DFT results

According to r2SCAN meta-GGA, Si substituting for Ir at the Σ3 (112)[1-10] symmetric tilt grain boundary in IrAl with the CsCl structure (solute concentration at the boundary of 1 atom/0.88 nm²) (remark: not checked against measurements) has a ΔE_seg for the lowest-energy segregation site, bulk IrAl substitutional reference (negative = attractive) of -1.14 eV.